1. AlGaInP3 (010) [Cm], slab thickness = 6.0 Å: HSE06@PBE electron affinity (EA) 4.57 eV
2. AgNiAl [I4mm], Co substituting for Ni, 1 in 9: DFT-PBE electronic density of states near the Fermi level (within about 0.4 eV) 0.433 states/eV per atom, spin polarization near the Fermi level -5.12 %, total magnetic moment per cell 0.668 μ_B, highest spin moment of any atom 0.610 μ_B